Calculated properties

crystal  system  method  remark  ¹⁷O NMR quadrupolar coupling parameter C_Q [MHz]
InGaZnO$_{4}$ quenched into the amorphous state at 270 K ps⁻¹  O atom (bonded to 2 In and 2 Zn at 1.91 to 2.25 Å), pristine structure from quench run 1  r2SCAN with semicore states  such values missed their lab check; a learned potential made the glass  1.72